DFT results

compound	space group	system	theory	frequency below which heat is carried (50%) [cm-1]	frequency below which heat is carried (90%) [cm-1]
tetragonal N2Sr6Te3	I4/mmm, no. 139	for T = 300 K	r2SCAN+rVV10	54	295
orthorhombic InNOZn	Pca21, no. 29	for T = 300 K	DFT (r2SCAN)	59	151